{"formula": "(110) Eu₂RuH₆ surface", "sg": "Fm3̄m, No. 225", "case": "5.2 Å film", "xc": "SevenNet-0 (machine-learned potential)", "surface energy [J/m2]": 0.4}
{"formula": "(010) In₂Au₂Sn surface", "sg": "P2₁/m, No. 11", "case": "4.7 Å film", "xc": "r²SCAN+SOC", "remark": "doubtful: it includes the strain energy of another functional's geometry", "surface energy [J/m2]": 0.7}
{"formula": "LiCl", "sg": "P42/mnm", "case": "(110) surface, 11.6 Å film", "xc": "GGA-PBEsol", "surface energy [J/m2]": 0.5}
{"formula": "(110) Co₃CuAl₄ surface", "sg": "P4/mmm, No. 123", "case": "8.0 Å film", "xc": "HSE", "remark": "doubtful: it includes the strain energy of another functional's geometry", "surface energy [J/m2]": 2.1}
{"formula": "(110) Sc₄PdIn₃ surface", "sg": "P4/mmm, No. 123", "case": "11.6 Å film", "xc": "GGA-PBEsol", "surface energy [J/m2]": 1.2}
{"formula": "(010) MnFe₅Co₂ surface", "sg": "Cmm2, No. 35", "case": "7.9 Å film", "xc": "MEAM (force field)", "surface energy [J/m2]": 2.2}
{"formula": "(100) Rb₂GeBr₂I₂ surface", "sg": "I4/mmm, No. 139", "case": "13.6 Å film", "xc": "r²SCAN", "surface energy [J/m2]": 0.2}
{"formula": "MgLaCuZn", "sg": "F-43m", "case": "(110) surface, 4.9 Å film", "xc": "r²SCAN", "surface energy [J/m2]": 0.9}
{"formula": "(010) Pt₂NiCuAl₆ surface", "sg": "Cm, No. 8", "case": "4.1 Å film", "xc": "GGA-PBEsol", "surface energy [J/m2]": 1.6}
{"formula": "(001) Ag₂ZnF₅ surface", "sg": "Cmcm, No. 63", "case": "15.9 Å film", "xc": "r²SCAN", "surface energy [J/m2]": 0.3}
{"formula": "(010) MgRuIn₂ surface", "sg": "Cmcm, No. 63", "case": "10.5 Å film", "xc": "SevenNet-0 (machine-learned potential)", "surface energy [J/m2]": 0.5}
{"formula": "(100) W₂RuNi surface", "sg": "I4/mmm, No. 139", "case": "7.6 Å film", "xc": "rev-vdW-DF2", "remark": "doubtful: it includes the strain energy of another functional's geometry", "surface energy [J/m2]": 3.4}